Calculated properties

Compound & Method & Remark & Rate per path of descending the step by exchange (25 °C) [s⁻¹] & Rate per path of descending the step by exchange (100 °C) [s⁻¹] & Rate per path of descending the step by exchange (250 °C) [s⁻¹] & Rate per path of descending the step by exchange (400 °C) [s⁻¹] \\
\hline
a single Zn adatom at an A step (with a square microfacet) of Ag(111) & transition-state theory on RPBE with r²SCAN+rVV10's prefactor & the same calculation in r2SCAN+rVV10 missed its lab check on barriers; the prefactor is assumed, and may be tenfold off & 9.4e+08 & 4.2e+09 & 2.3e+10 & 5.8e+10 \\